Simulation summary

| compound | case | functional | distance from the V atom to its nearest neighbour, O (charge 0) [Å] | displacement of the V atom from the lattice site (charge 0) [Å] | distance from the V atom to its nearest neighbour, O (charge -1) [Å] | displacement of the V atom from the lattice site (charge -1) [Å] |
|---|---|---|---|---|---|---|
| magnesium aluminate spinel | vanadium incorporated on the Mg sublattice | HSE06 | 2.00 | 0.04 | 1.96 | 0.29 |